DFT results

HISS run on ScPd7Ga2 (I4/mmm), (100) surface, 4.0 Å film finished: work function φ = 4.46 eV
HSE12 run on (0001) C40 niobium digermanide surface, 13.5 Å thick finished: work function φ = 4.34 eV
r²SCAN run on PtNiGe2 (P21/m), (010) surface, 9.0 Å film finished: work function φ = 4.87 eV
r²SCAN+rVV10 run on (11-20) La2PtAl surface (#160), 9.1 Å thick finished: work function φ = 3.35 eV
HSE run on WIr3Co2, (110) film, about 8 Å thick (on the ordered crystal's own axes) (remark: doubtful) finished: work function φ = 4.76 eV
HSE run on PdCuSn (I4/mmm), (001) surface, 20.3 Å film finished: work function φ = 4.50 eV
MS-B86bl run on (110) MgAgSn surface (#216), 9.1 Å thick finished: work function φ = 4.22 eV
GGA-PBEsol run on Ba2PdGa2, (001) film, about 11 Å thick (on the ordered crystal's own axes) finished: work function φ = 2.50 eV
TM run on (100) Pd3Se surface (#63), 3.8 Å thick finished: work function φ = 4.44 eV
GGA-PBEsol run on (100) In2AlNAs2 surface (#119), 7.9 Å thick finished: work function φ = 4.74 eV
GAM run on Sr3Co2O4Cl2, film, in (101) orientation,, ≈8-Å-thick layer finished: work function φ = 3.85 eV
LDA run on PdV2S2Se4 (#12), 2D sheet, 2L finished: work function φ = 5.68 eV
GGA-PBEsol run on (100) ZrTiAs2Te2 surface (#44), 5.4 Å thick finished: work function φ = 4.15 eV
WC run on (100) CaAuAl surface (#129), 19.3 Å thick finished: work function φ = 3.58 eV
r²SCAN run on NiAu2Sn4 (C2/m), (001) surface, 11.5 Å film finished: work function φ = 4.57 eV
MS1 run on (100) ZrNiSi surface (#44), 7.8 Å thick finished: work function φ = 4.16 eV